crystal  space group  theory  crystallographic density Dx [g/cc]  energy above the lowest-energy combination of other phases [meV atom⁻¹]  electronic density of states at the Fermi level N(EF) [per eV per atom]
Al2LiRh  Fm-3m  DFT-LDA  5.23  -40  0.36